amorphous Al-Zr-Hf-O (cation ratio Al:Zr:Hf = 40:38:22) / r2SCAN (remark: a learned potential made the glass) / static dielectric constant 16.0
amorphous Si23Ca11.1Zr5.6O44.7N15.7 / r²SCAN+rVV10 (remark: a learned potential made the glass) / material density 3.198 g/cm³ / E 92.2 GPa / average cation CN 4.86 / average bond length d_avg 2.019 Å / formation energy per atom -2.66 eV/atom
a-Hf0.55Zr0.31Al0.14O1.22N0.47 / r²SCAN with HSE06's shift (remark: a learned potential made the glass) / calculated Tauc bandgap E_g 3.67 eV / refractive index at a wavelength of 633 nm 2.306
amorphous Hf45Ta33Al22 oxide / r2SCAN (remark: a learned potential made the glass) / static dielectric constant 16.1
amorphous Si0.917N0.083:H (28 at.% H, 2.152 g/cc) / r²SCAN+rVV10 (remark: a learned potential made the glass) / E 83.9 GPa / average coordination number 3.92 / average bond length d_avg 2.264 Å / formation energy per atom 0.101 eV/atom / mean normal stress (positive in compression) 2.7 GPa
amorphous C:H (29 at.% H, 2.306 g/cc) / r²SCAN+rVV10 (remark: a learned potential made the glass) / E 294 GPa / average coordination number 3.40 / average bond length d_avg 1.474 Å / formation energy per atom 0.287 eV/atom / mean normal stress (positive in compression) 11 GPa
amorphous Sn-Zn-W-Ga-O (cation ratio Sn:Zn:W:Ga = 51:22:20:7) / r2SCAN (remark: a learned potential made the glass) / static dielectric constant 14.0
amorphous IGO (In:Ga = 80:20) / r²SCAN+rVV10 (remark: a learned potential made the glass) / material density 6.621 g/cm³ / E 106 GPa / average cation CN 5.45 / average bond length d_avg 2.117 Å / formation energy per atom -1.82 eV/atom
amorphous Si0.27C0.73:H (37 at.% H, 1.843 g/cc) / r²SCAN+rVV10 (remark: a learned potential made the glass) / E 89.9 GPa / average bond length d_avg 1.761 Å / formation energy per atom 0.143 eV/atom / mean normal stress (positive in compression) 1.7 GPa
amorphous antimony-tellurium (29 at.% Sb and 71 at.% Te) / r²SCAN with HSE06's shift (remark: a learned potential made the glass) / refractive index at a wavelength of 1550 nm 5.004
amorphous Si-Al-Y-O (cation ratio Si:Al:Y = 52:30:18) / r²SCAN+rVV10 (remark: a learned potential made the glass) / material density 3.167 g/cm³ / E 97.0 GPa / average cation CN 4.61 / average bond length d_avg 1.866 Å / formation energy per atom -3.19 eV/atom
amorphous Al62Ba20Si18 oxynitride with 34% N / r²SCAN with HSE06's shift (remark: a learned potential made the glass) / calculated Tauc bandgap E_g 4.29 eV / refractive index at a wavelength of 633 nm 1.832